DFT results

compound, symmetry, case, method, remark, result
CaPt4Be4, P42/n, -, DFT (r2SCAN), -, cell volume per atom 14.4 Å³/atom
CaLa2Cu2O6, "I4/mmm, No. 139", "gap: HSE06, wavelength: 589, thickness: 500", "r²SCAN with independent particles and HSE06's gap, where absorption reaches 1 per μm", "by direct transitions alone, 0.53 eV above the indirect gap", photon energy at α = 1 × 10⁴ cm⁻¹ 3.46 eV